Calculated properties

## amorphous TiO2 with 4.1 OH/nm², H2 adsorbed on a full inhibitor layer of butylphosphonic acid (bound by BuPO3H2 + OH* → PC4H10O3* + H2O; 3.4 per nm²), 1.46 nm² surface unit cell
transition-state theory on r2SCAN+rVV10 results
remark: this method missed its lab check on layers' densities and losses; one patch of a glass that a learned potential made
Arrhenius E_des for intact molecular desorption at 250 °C: 0.00 eV
log10(A_des / s⁻¹) for molecular desorption at 250 °C: 12.1
base-10 logarithm of the rate constant for desorption of the intact molecule in s⁻¹ at 150 °C: 12.1
base-10 logarithm of the rate constant for desorption of the intact molecule in s⁻¹ at 250 °C: 12.1
base-10 logarithm of the rate constant for desorption of the intact molecule in s⁻¹ at 350 °C: 12.1
base-10 logarithm of the rate constant for desorption of the intact molecule in s⁻¹ at 450 °C: 12.1

## hydrogenated amorphous silicon nitride (SiN:H) with 20% H (modelled as Si44N62H26), one H2O molecule, at one cell's bottleneck, centred 0.62 Å from the nearest atom of the undisturbed glass, closest contact H to H 1.40 Å, at the transition state
r2SCAN+rVV10 results
remark: the glass is a bond-switching model; for the intact gas, which may also react with the glass
guest harm. vib. freq. (7th highest, glass fixed): 300 1/cm
guest harm. vib. freq. (8th highest, glass fixed): 210 1/cm

## gas-phase dipolar dissociation e⁻ + Te(CF3)2 → Te(CF3)⁻ + CF3⁺ + e⁻
B2GP-PLYP-D3(BJ)//ωB97X-D3(BJ) results
remark: not checked against measurements
0 K thermochemical limit for the reaction: 8.57 eV

## zinc blende aluminum arsenide, Co(Al), charge-state-specific ground-state geometry
DFT-HSE06 results
remark: not checked against measurements
ΔE^f (q = -1, EF = Ev, hydrostatic, ΔV/V0 = -1.5%): -2 meV
ΔE^f (q = -1, EF = Ev, hydrostatic, ΔV/V0 = +1.5%): 0 meV
formation energy shift for q = -1 at EF = EV under -2% in-plane biaxial strain on (001), energetically preferred orientation: -85 meV
formation energy shift for q = -1 at EF = EV under +2% in-plane biaxial strain on (001), energetically preferred orientation: -132 meV
formation energy at -1% strain under [110] uniaxial stress relative to the unstrained crystal, charge state -1, energetically most favourable orientation, Fermi level at the valence band maximum: -63 meV
formation energy at +1% strain under [110] uniaxial stress relative to the unstrained crystal, charge state -1, energetically most favourable orientation, Fermi level at the valence band maximum: -32 meV

## Lu-substituted Al0.75Sc0.25N in the rocksalt structure (Lu cation-site fraction 4.17%), zero pressure, one Al34Sc12Lu2N48 SQS
HSE06 on r2SCAN+rVV10 geometries results
remark: this method missed its lab check
calculated bandgap energy (counting any defect levels): 2.61 eV

## amorphous InGaZnO4 with 6.9 OH groups/nm², surface Zn atom (bonded to 3 O, and to Cl of the adsorbate; 0.8 Å below the adsorbate-free surface's top heavy atom) beside intact adsorbed Si2Cl6, θ = 0.86 nm⁻²
r2SCAN ΔSCF on r2SCAN+rVV10 geometries results
remark: its lab check passed, but had no case like this; one small patch, and a learned potential made the glass; the surface is metastable, as it has a lower form; its calibration, in a metal, may not carry over; at best metastable, as a reacted form is lower; a bond of the surface opens
binding energy Eb of the zinc 2p3/2 level with respect to the vacuum level of the surface without adsorbates (calibrated to one measured line): 1026.77 eV

## wurtzite Ga0.75Sc0.25N with Lu on 12.5% of the cation sites, stress-free, one quasi-random Ga30Sc12Lu6N48 cell
DFT (LDA) results
remark: not checked against measurements
c-axis longitudinal acoustic velocity with piezoelectric stiffening: 6.19 km/s

## amorphous indium gallium zinc oxide with an atomic ratio of In:Ga:Zn = 1:1:4, In atom (bonded to 6 O at 2.15 to 2.63 Å), quenched sample no. 2, free of defects
r2SCAN with semicore states results
remark: such values missed their lab check, which had only other elements; a learned potential made the glass
¹¹⁵In quadrupolar coupling constant C_Q: 62 MHz